α-cristobalite SiO2(101) with 4.9 Q3 silanols (single Si-OH) per nm², reaction O-V(NMe2)3* + H2O → O-V(NMe2)2(OH)* + HNMe2 (co-reactant's ligand exchange; following O-H* + V(NMe2)4 → O-V(NMe2)3* + HNMe2; the grafted V is bonded to one O of the surface), lateral cell area of 1.63 nm²
functional: transition-state theory on rev-vdW-DF2//r2SCAN+rVV10
remark: r2SCAN+rVV10 missed its lab check on barriers; the products lie above the transition state; the reference surface isn't in its lowest form; the reference surface relaxed to a lower form
base-10 logarithm of the per-site rate (s⁻¹, per free site) of barrier crossing from the gas at 1 Torr and 100 °C: 3.0
base-10 logarithm of the per-site rate (s⁻¹, per free site) of barrier crossing from the gas at 1 Torr and 200 °C: 2.6
base-10 logarithm of the per-site rate (s⁻¹, per free site) of barrier crossing from the gas at 1 Torr and 300 °C: 2.3
base-10 logarithm of the per-site rate (s⁻¹, per free site) of barrier crossing from the gas at 1 Torr and 400 °C: 2.1
log10[k(100 °C)/s⁻¹], starting from the adsorbed state: 8.2
log10[k(200 °C)/s⁻¹], starting from the adsorbed state: 9.0